Calculated properties

According to r2SCAN meta-GGA, the (111) surface of CoIr [I41/amd] has a γ_surf of 2.5 J m⁻².
According to r2SCAN meta-GGA, β-PtO2 (spin-paired calculation) has a formation energy of -0.6 eV/atom. As measured, PtO2 (phase not stated) has a formation enthalpy of -133.3 kJ/mol.
According to r2SCAN meta-GGA, orthorhombic AgNbLa2 [Pmma, #51] has a density of 7.13 g/cm3, an E_hull (compound itself excluded from the hull) of 258 meV atom⁻¹, a cohesive energy (E_coh) of 4.17 eV/atom and a D(E_F) of 0.99 per eV per atom.
According to r2SCAN+rVV10, monoclinic Co2O5Te [C2/c, #15] has a density of 6.02 g/cm3 and a cohesive energy (E_coh) of 4.55 eV/atom.
According to HSE06 hybrid DFT, monoclinic Ti2Si2O7 [C2/m, #12] has a theoretical minimum direct energy gap of 3.18 eV, a density of 3.62 g/cm3 and an E_hull (compound itself excluded from the hull) of 22 meV atom⁻¹.
According to r2SCAN meta-GGA, distorted-rutile NbO2(110) [I41/a, #88] has a γ_surf of 1.2 J m⁻².
According to r2SCAN meta-GGA, monoclinic Ru4TaZr3B8 [Pm, #6] has an average volume per atom of 11 Å³ per atom.
According to HSE06 hybrid DFT, orthorhombic ZnMg2O3 [Immm, #71] has a theoretical minimum direct energy gap of 5.38 eV.
According to r2SCAN+rVV10, monoclinic ZnAg2Sb [P2/m, #10] has a formation energy of 0.0 eV/atom.
At the r2SCAN meta-GGA level, cubic CuAcO3 [Pm-3m, #221] shows a G-modulus of 106 GPa and an E-modulus of 267 GPa.
According to r2SCAN meta-GGA, Cu2OsRe3S8 [I-42m] has a formation energy of -0.4 eV/atom.
At the r2SCAN meta-GGA level, Mn2Au3Si [P21] (remark: the magnetic order is undecided) shows a largest local moment of 4.16 μB, a spontaneous magnetization of 0.83 T, a magnitude of the spin polarisation of the Fermi-level density of states of 16 % and an energy advantage of parallel spin alignment over the best alternative arrangement of 3 meV per magnetic atom.
According to r2SCAN meta-GGA, tetragonal BiAu2Ba4Sb [P4/mmm, #123] has a r2SCAN high-frequency relative permittivity of 16.38.
At the r2SCAN+rVV10 level, monoclinic Co3NiS4 [C2/m, #12] shows an average volume per atom of 14 Å³ per atom.
At the r2SCAN+U level, monoclinic CoO [C2/m, #12] (remark: not an altermagnet) shows a transport spin polarization for the optimal current direction of 0.00 %, a maximum altermagnetic spin splitting of 0.00 eV and a mean altermagnetic band splitting of 0.000 eV.
At the HSE06 hybrid DFT level, Cs2(H3PO4)(SeO4) [P21/c] shows a theoretical minimum direct energy gap of 6.51 eV.